DFT results

r2SCAN+rVV10 predicts that N,H-codoped polar orthorhombic HfO₂ (Pca2_1) with N on 3.12% and H on 3.12% of the anion sites (Hf₃₂O₆₀N₂H₂ supercell, cell shape and volume relaxed to zero stress) has an ECN of H of 2.9 and an average length of bonds to H of 2.193 Å.